DFT results

Q: What does HSE06 give for the Zr-Ir compound Zr2Ir (I4/mcm, no. 140)?
A: The lowest optical-branch frequency at the BZ center (negative for an imaginary mode) is 87.17 cm⁻¹.

Q: What does PBEsol give for ScCdGaAl (Pmmm) (on the lattice of ScZnGaAl)?
A: The lowest optical-branch frequency at the BZ center (negative for an imaginary mode) is 129.8 cm⁻¹.

Q: What does PBEsol give for ZrCs2Br5I (I4mm, no. 107) (+1.6% biaxial strain in the (100) plane, other dimensions held)?
A: The lowest optical-branch frequency at the BZ center (negative for an imaginary mode) is 15.79 cm⁻¹, the one-third of the trace of the high-frequency dielectric tensor is 3.653 and the static refractive index n(0) averaged over directions is 1.911.

Q: What does MACE-MPA-0 (machine-learned potential) give for In2Al2AsSb3 (R3m) (on the lattice of In2Al2PSb3)?
A: The lowest optical-branch frequency at the BZ center (negative for an imaginary mode) is 27.84 cm⁻¹.

Q: What does HSE06 give for the yttrium rhodium carbide YRhC2 (Amm2, no. 38) (-1% uniaxial strain along [010])?
A: The lowest optical-branch frequency at the BZ center (negative for an imaginary mode) is 148.9 cm⁻¹.

Q: What does r2SCAN give for Cd4BeTe5 (R3m)?
A: The lowest optical-branch frequency at the BZ center (negative for an imaginary mode) is 21.79 cm⁻¹.

Task: estimate the r2SCAN result for digallium pentatelluride (I4/m, no. 87) (+2.4% uniaxial strain along [001], other dimensions held).
Answer: lowest optical-branch frequency at the BZ center (negative for an imaginary mode) 64.80 cm⁻¹, one-third of the trace of the high-frequency dielectric tensor 11.80 and static refractive index n(0) averaged over directions 3.436

Q: What does HSE06 give for the Y-Pt-In compound YPt4In (F-43m, no. 216)?
A: The lowest optical-branch frequency at the BZ center (negative for an imaginary mode) is -39.28 cm⁻¹.

Q: What does PBEsol give for the Pd-Au-In-Sn compound Pd3AuInSn (P3m1, no. 156)?
A: The lowest optical-branch frequency at the BZ center (negative for an imaginary mode) is 53.64 cm⁻¹.

Q: What does HSE06 give for BaPO3 (Fm-3m, no. 225)?
A: The lowest optical-branch frequency at the BZ center (negative for an imaginary mode) is -501.2 cm⁻¹.

Q: What does r²SCAN+D3(BJ) give for the magnesium vanadium iodide MgVI4 (R-3m, no. 166) (+2.4% uniaxial strain along [11-20])?
A: The lowest optical-branch frequency at the BZ center (negative for an imaginary mode) is 16.73 cm⁻¹.

Q: What does PET-MAD-S 1.6 (machine-learned potential) give for Zn5Hg3S7Se (P3m1, no. 156)?
A: The lowest optical-branch frequency at the BZ center (negative for an imaginary mode) is 16.56 cm⁻¹, the average lattice thermal conductivity at 300 K is 1.304 W/m·K, the κ_L perpendicular to c at 300 K is 1.689 W/m·K, the κ_L along the c axis at 300 K is 0.535 W/m·K and the average lattice thermal conductivity of the isotopically pure crystal at 300 K is 1.332 W/m·K.

Q: What does PET-OMAD-S (machine-learned potential) give for the potassium scandium thallium iodide K2ScTlI6 (R3, no. 146)?
A: The lowest optical-branch frequency at the BZ center (negative for an imaginary mode) is 27.92 cm⁻¹.

Task: estimate the r2SCAN result for InAlCd4Sr2Si2 (C2, no. 5).
Answer: lowest optical-branch frequency at the BZ center (negative for an imaginary mode) 49.98 cm⁻¹

Task: estimate the r2SCAN result for GdSnN (P4/nmm) (at 2 GPa).
Answer: lowest optical-branch frequency at the BZ center (negative for an imaginary mode) 35.21 cm⁻¹

Task: estimate the PET-OMAD-S (machine-learned potential) result for alpha′-Ag3In (Pm-3m) (+1% uniaxial strain along [111]).
Answer: lowest optical-branch frequency at the BZ center (negative for an imaginary mode) 87.87 cm⁻¹